First-principles data

crystal  symmetry  functional  volume [Å³/atom]
Sr2PdPt  P21/m, no. 11  DFT (r2SCAN)  27
V6PdAs  Pm-3, no. 200  DFT (r2SCAN)  13
TiSnGeO6  P-31c, no. 163  DFT (r2SCAN)  10
LaPN2  C2/c  DFT (r2SCAN)  18
Ni2RhCu3  P21/m, no. 11  DFT (r2SCAN)  12
Sr2NpTiO6  C2/m, no. 12  r2SCAN+U  14
FeNiRhIr  Pmm2, no. 25  DFT (r2SCAN)  13
Ba5In2Al3Sn  P-6m2, no. 187  DFT (r2SCAN)  34
CoRhIr2  Cm, no. 8  DFT (r2SCAN)  13
Sr3Ag2Sn2  Pbcm  DFT (r2SCAN)  30
Sr2CoPtN  P4/mmm, no. 123  DFT (r2SCAN)  20
YRuAl11  C2/m, no. 12  DFT (r2SCAN)  17
MgNi6Zn6  Immm, no. 71  DFT (r2SCAN)  13
Pd9Bi2Sb  P4/mmm, no. 123  DFT (r2SCAN)  17
CsTlCu2I4  I222, no. 23  r2SCAN+rVV10  39
Ti4Ga3  P6/mmm, no. 191  DFT (r2SCAN)  16
Hg3PF6  P-31m  DFT (r2SCAN)  16
Cs2Pd2ThTe4  C2/m, no. 12  r2SCAN+rVV10  34
Ca2Au5Ga3  Cmc21, no. 36  DFT (r2SCAN)  20
SrPd2O4  I41/a, no. 88  DFT (r2SCAN)  13
NH4V3O8  P21/m, no. 11  r2SCAN+rVV10  10
RbNaFeCl4  P21, no. 4  r2SCAN+U+rVV10  27
Ba5InSi2  I4/mcm, no. 140  DFT (r2SCAN)  41
Ti4NbPt5  P4/mmm, no. 123  DFT (r2SCAN)  16
trimanganese carbide  P6322, no. 182  DFT (r2SCAN)  12
Mg2CrTaN4  P2/m, no. 10  DFT (r2SCAN)  10
Pd5InAl2  I4/mmm  DFT (r2SCAN)  15
LiHfAu  P4/nmm, no. 129  DFT (r2SCAN)  18
Ti6In2Ge  P-62m, no. 189  DFT (r2SCAN)  18
HfZr2IrCu2Al3  Amm2, no. 38  DFT (r2SCAN)  17
NpH2Br  R-3m  r2SCAN+rVV10  17
Ba3Ga2  Cmmm, no. 65  DFT (r2SCAN)  40